First-principles data

## isolated neutral K–Ag diatomic system, ΔE = E_pair − ΣE_atom, lowest electronic state identified
scalar-relativistic MP2 results
remark: not checked against measurements
pair potential V(r) at r = 0.3 Å: 6244.5 eV
pair potential V(r) at r = 0.35 Å: 4238.7 eV
pair potential V(r) at r = 0.4 Å: 2961.5 eV
pair potential V(r) at r = 0.45 Å: 2140.8 eV
pair potential V(r) at r = 0.5 Å: 1588.6 eV
pair potential V(r) at r = 0.6 Å: 928.1 eV

## isolated neutral Mn–Au diatomic system, ΔE = E_pair − ΣE_atom, lowest electronic state identified
scalar-relativistic r2SCAN results
remark: not checked against measurements
pair potential V(r) at r = 2.2 Å: -2.390 eV

## isolated neutral Na–Re diatomic system, ΔE = E_pair − ΣE_atom, lowest electronic state identified
scalar-relativistic Hartree-Fock results
remark: not checked against measurements
pair potential V(r) at r = 0.6 Å: 657.5 eV
pair potential V(r) at r = 0.7 Å: 379.1 eV
pair potential V(r) at r = 0.8 Å: 233.9 eV

## isolated neutral Ne–Ge diatomic system, ΔE = E_pair − ΣE_atom, lowest electronic state identified
scalar-relativistic MP2 results
remark: not checked against measurements
pair potential V(r) at r = 1.8 Å: 1.652 eV
pair potential V(r) at r = 2 Å: 0.787 eV
pair potential V(r) at r = 2.2 Å: 0.364 eV
pair potential V(r) at r = 2.4 Å: 0.157 eV
pair potential V(r) at r = 2.6 Å: 0.059 eV

## isolated neutral Br–Tl diatomic system, ΔE = E_pair − ΣE_atom, lowest electronic state identified
scalar-relativistic CCSD(T) results
remark: not checked against measurements; lacks spin-orbit coupling, which matters here
pair potential V(r) at r = 1.1 Å: 156.5 eV
pair potential V(r) at r = 1.2 Å: 101.1 eV
pair potential V(r) at r = 1.3 Å: 66.07 eV
pair potential V(r) at r = 1.4 Å: 43.20 eV
pair potential V(r) at r = 1.5 Å: 27.95 eV
pair potential V(r) at r = 1.6 Å: 17.61 eV

## an isolated pair of neutral P and Ru atoms, lowest electronic state found, relative to the separate atoms
scalar-relativistic LDA results
remark: not checked against measurements
pair potential V(r) at r = 0.2 Å: 11772.3 eV
pair potential V(r) at r = 0.25 Å: 7206.8 eV
pair potential V(r) at r = 0.3 Å: 4736.0 eV
pair potential V(r) at r = 0.35 Å: 3296.1 eV
pair potential V(r) at r = 0.4 Å: 2337.4 eV
pair potential V(r) at r = 0.45 Å: 1666.1 eV

## isolated neutral Al–Ag diatomic system, ΔE = E_pair − ΣE_atom, lowest electronic state identified
scalar-relativistic ωB97M-V results
remark: not checked against measurements
pair potential V(r) at r = 0.5 Å: 1157.6 eV
pair potential V(r) at r = 0.6 Å: 660.4 eV
pair potential V(r) at r = 0.7 Å: 402.9 eV
pair potential V(r) at r = 0.8 Å: 256.3 eV
pair potential V(r) at r = 0.9 Å: 162.9 eV
pair potential V(r) at r = 1 Å: 101.6 eV

## isolated neutral Sn–Ir diatomic system, ΔE = E_pair − ΣE_atom, lowest electronic state identified
scalar-relativistic r2SCAN results
remark: not checked against measurements
pair potential V(r) at r = 0.4 Å: 8399.9 eV
pair potential V(r) at r = 0.45 Å: 5831.9 eV
pair potential V(r) at r = 0.5 Å: 4182.7 eV
pair potential V(r) at r = 0.6 Å: 2307.3 eV
pair potential V(r) at r = 0.7 Å: 1324.3 eV
pair potential V(r) at r = 0.8 Å: 780.1 eV

## isolated neutral Mn–Br diatomic system, ΔE = E_pair − ΣE_atom, lowest electronic state identified
scalar-relativistic LDA results
remark: not checked against measurements
pair potential V(r) at r = 1.2 Å: 42.23 eV
pair potential V(r) at r = 1.3 Å: 25.62 eV
pair potential V(r) at r = 1.4 Å: 14.90 eV
pair potential V(r) at r = 1.5 Å: 7.901 eV
pair potential V(r) at r = 1.6 Å: 3.329 eV
pair potential V(r) at r = 1.8 Å: -1.469 eV

## isolated neutral Ar–K diatomic system, ΔE = E_pair − ΣE_atom, lowest electronic state identified
scalar-relativistic CCSD(T) results
remark: not checked against measurements
pair potential V(r) at r = 2.8 Å: 0.255 eV
pair potential V(r) at r = 3 Å: 0.146 eV
pair potential V(r) at r = 3.25 Å: 0.082 eV
pair potential V(r) at r = 3.5 Å: 0.050 eV

## isolated neutral V–I diatomic system, ΔE = E_pair − ΣE_atom, lowest electronic state identified
scalar-relativistic Hartree-Fock results
remark: not checked against measurements
pair potential V(r) at r = 2.2 Å: -0.707 eV

## an isolated pair of neutral Mg and La atoms, lowest electronic state found, relative to the separate atoms
scalar-relativistic PBE0 results
remark: not checked against measurements
pair potential V(r) at r = 1.2 Å: 63.13 eV
pair potential V(r) at r = 1.3 Å: 45.82 eV
pair potential V(r) at r = 1.4 Å: 32.72 eV
pair potential V(r) at r = 1.5 Å: 23.28 eV
pair potential V(r) at r = 1.6 Å: 16.55 eV
pair potential V(r) at r = 1.8 Å: 8.418 eV

## isolated neutral Na–Tc diatomic system, ΔE = E_pair − ΣE_atom, lowest electronic state identified
scalar-relativistic CCSD(T) results
remark: not checked against measurements; less sure, as one determinant describes the pair poorly
pair potential V(r) at r = 0.8 Å: 191.9 eV
pair potential V(r) at r = 2 Å: 1.547 eV
pair potential V(r) at r = 2.2 Å: 0.428 eV
pair potential V(r) at r = 2.4 Å: -0.158 eV

## isolated neutral Mg–Co diatomic system, ΔE = E_pair − ΣE_atom, lowest electronic state identified
scalar-relativistic LDA results
remark: not checked against measurements
pair potential V(r) at r = 1 Å: 49.61 eV
pair potential V(r) at r = 1.1 Å: 30.16 eV
pair potential V(r) at r = 1.2 Å: 18.73 eV
pair potential V(r) at r = 1.3 Å: 11.91 eV
pair potential V(r) at r = 1.4 Å: 7.602 eV
pair potential V(r) at r = 1.5 Å: 4.576 eV

## an isolated pair of neutral Na and Rb atoms, lowest electronic state found, relative to the separate atoms
scalar-relativistic MP2 results
remark: not checked against measurements
pair potential V(r) at r = 0.2 Å: 7813.4 eV
pair potential V(r) at r = 0.25 Å: 4910.2 eV
pair potential V(r) at r = 0.3 Å: 3216.4 eV
pair potential V(r) at r = 0.35 Å: 2190.9 eV
pair potential V(r) at r = 0.4 Å: 1551.6 eV
pair potential V(r) at r = 0.45 Å: 1139.0 eV

## isolated neutral Na–P diatomic system, ΔE = E_pair − ΣE_atom, lowest electronic state identified
scalar-relativistic LDA results
remark: not checked against measurements
pair potential V(r) at r = 0.1 Å: 12182.4 eV
pair potential V(r) at r = 0.125 Å: 8550.2 eV
pair potential V(r) at r = 0.15 Å: 6308.8 eV
pair potential V(r) at r = 0.2 Å: 3730.2 eV
pair potential V(r) at r = 0.25 Å: 2349.3 eV
pair potential V(r) at r = 0.3 Å: 1557.2 eV

## isolated neutral Ti–Ru diatomic system, ΔE = E_pair − ΣE_atom, lowest electronic state identified
scalar-relativistic PBE0 results
remark: not checked against measurements
pair potential V(r) at r = 1.2 Å: 29.70 eV
pair potential V(r) at r = 1.3 Å: 14.36 eV
pair potential V(r) at r = 1.4 Å: 5.235 eV
pair potential V(r) at r = 1.5 Å: 0.069 eV
pair potential V(r) at r = 1.6 Å: -2.632 eV

## isolated neutral Sb–Tl diatomic system, ΔE = E_pair − ΣE_atom, lowest electronic state identified
scalar-relativistic CCSD(T) results
remark: not checked against measurements
pair potential V(r) at r = 0.9 Å: 564.7 eV
pair potential V(r) at r = 1 Å: 359.4 eV
pair potential V(r) at r = 1.1 Å: 229.0 eV

## an isolated pair of neutral N and V atoms, lowest electronic state found, relative to the separate atoms
scalar-relativistic Hartree-Fock results
remark: not checked against measurements
pair potential V(r) at r = 0.35 Å: 988.4 eV
pair potential V(r) at r = 0.4 Å: 716.0 eV
pair potential V(r) at r = 0.45 Å: 529.8 eV
pair potential V(r) at r = 0.5 Å: 392.2 eV
pair potential V(r) at r = 0.6 Å: 212.5 eV
pair potential V(r) at r = 0.7 Å: 114.2 eV

## isolated neutral Ge–Os diatomic system, ΔE = E_pair − ΣE_atom, lowest electronic state identified
scalar-relativistic r2SCAN results
remark: not checked against measurements; lacks spin-orbit coupling, which matters here
pair potential V(r) at r = 1.6 Å: 7.570 eV
pair potential V(r) at r = 1.8 Å: -0.441 eV
pair potential V(r) at r = 2 Å: -3.409 eV

## isolated neutral Ar–Y diatomic system, ΔE = E_pair − ΣE_atom, lowest electronic state identified
scalar-relativistic CCSD(T) results
remark: not checked against measurements
pair potential V(r) at r = 2.4 Å: 1.049 eV
pair potential V(r) at r = 2.6 Å: 0.577 eV
pair potential V(r) at r = 2.8 Å: 0.349 eV
pair potential V(r) at r = 3 Å: 0.227 eV
pair potential V(r) at r = 3.25 Å: 0.137 eV
pair potential V(r) at r = 3.5 Å: 0.079 eV

## isolated neutral Ga–As diatomic system, ΔE = E_pair − ΣE_atom, lowest electronic state identified
scalar-relativistic r2SCAN results
remark: not checked against measurements
pair potential V(r) at r = 1.2 Å: 39.59 eV
pair potential V(r) at r = 1.3 Å: 24.76 eV
pair potential V(r) at r = 1.4 Å: 15.19 eV
pair potential V(r) at r = 1.5 Å: 8.938 eV
pair potential V(r) at r = 1.6 Å: 4.860 eV
pair potential V(r) at r = 1.8 Å: 0.617 eV

## isolated neutral Si–Cu diatomic system, ΔE = E_pair − ΣE_atom, lowest electronic state identified
scalar-relativistic LDA results
remark: not checked against measurements
pair potential V(r) at r = 1.8 Å: -2.321 eV
pair potential V(r) at r = 2 Å: -3.177 eV

## isolated neutral Kr–Rh diatomic system, ΔE = E_pair − ΣE_atom, lowest electronic state identified
scalar-relativistic LDA results
remark: not checked against measurements
pair potential V(r) at r = 0.7 Å: 780.6 eV
pair potential V(r) at r = 0.8 Å: 482.5 eV
pair potential V(r) at r = 0.9 Å: 298.3 eV
pair potential V(r) at r = 1 Å: 183.8 eV
pair potential V(r) at r = 1.1 Å: 114.5 eV
pair potential V(r) at r = 1.2 Å: 71.83 eV

## isolated neutral Cr–Cu diatomic system, ΔE = E_pair − ΣE_atom, lowest electronic state identified
scalar-relativistic CCSD(T) results
remark: not checked against measurements
pair potential V(r) at r = 0.25 Å: 7560.4 eV
pair potential V(r) at r = 0.3 Å: 4878.4 eV
pair potential V(r) at r = 0.35 Å: 3325.7 eV
pair potential V(r) at r = 0.4 Å: 2366.6 eV
pair potential V(r) at r = 0.45 Å: 1646.4 eV
pair potential V(r) at r = 0.5 Å: 1150.5 eV

## isolated neutral Ti–Ta diatomic system, ΔE = E_pair − ΣE_atom, lowest electronic state identified
scalar-relativistic PBE0 results
remark: not checked against measurements; lacks spin-orbit coupling, which matters here
pair potential V(r) at r = 1 Å: 127.5 eV
pair potential V(r) at r = 1.1 Å: 77.44 eV
pair potential V(r) at r = 1.2 Å: 46.26 eV
pair potential V(r) at r = 1.3 Å: 26.75 eV
pair potential V(r) at r = 1.4 Å: 14.64 eV
pair potential V(r) at r = 1.5 Å: 7.216 eV

## isolated neutral Cr–Re diatomic system, ΔE = E_pair − ΣE_atom, lowest electronic state identified
scalar-relativistic CCSD(T) results
remark: not checked against measurements; lacks spin-orbit coupling, which matters here
pair potential V(r) at r = 2 Å: -1.099 eV

## isolated neutral Be–Tl diatomic system, ΔE = E_pair − ΣE_atom, lowest electronic state identified
scalar-relativistic ωB97M-V results
remark: not checked against measurements
pair potential V(r) at r = 0.15 Å: 9333.9 eV
pair potential V(r) at r = 0.2 Å: 5186.6 eV
pair potential V(r) at r = 0.25 Å: 3212.7 eV
pair potential V(r) at r = 0.3 Å: 2126.1 eV
pair potential V(r) at r = 0.35 Å: 1455.7 eV
pair potential V(r) at r = 0.4 Å: 1023.7 eV

## an isolated pair of neutral Ru and Te atoms, lowest electronic state found, relative to the separate atoms
scalar-relativistic Hartree-Fock results
remark: not checked against measurements
pair potential V(r) at r = 1.4 Å: 51.71 eV
pair potential V(r) at r = 1.5 Å: 33.74 eV
pair potential V(r) at r = 1.6 Å: 21.91 eV
pair potential V(r) at r = 1.8 Å: 8.862 eV
pair potential V(r) at r = 2 Å: 2.988 eV
pair potential V(r) at r = 2.2 Å: 0.519 eV

## an isolated pair of neutral Kr atoms, lowest electronic state found, relative to the separate atoms
scalar-relativistic CCSD(T) results
remark: the same calculation in r2SCAN missed its lab check on noble gases' repulsion below 80 eV
pair potential V(r) at r = 0.6 Å: 1149.1 eV
pair potential V(r) at r = 0.7 Å: 660.8 eV
pair potential V(r) at r = 0.8 Å: 411.9 eV
pair potential V(r) at r = 0.9 Å: 272.6 eV
pair potential V(r) at r = 1 Å: 186.7 eV
pair potential V(r) at r = 1.1 Å: 129.7 eV

## isolated neutral Be–Si diatomic system, ΔE = E_pair − ΣE_atom, lowest electronic state identified
scalar-relativistic r2SCAN results
remark: not checked against measurements
pair potential V(r) at r = 2 Å: -1.797 eV

## isolated neutral Rh–Re diatomic system, ΔE = E_pair − ΣE_atom, lowest electronic state identified
scalar-relativistic CCSD(T) results
remark: not checked against measurements; lacks spin-orbit coupling, which matters here; less sure, as one determinant describes the pair poorly
pair potential V(r) at r = 2 Å: -1.312 eV
pair potential V(r) at r = 2.2 Å: -2.001 eV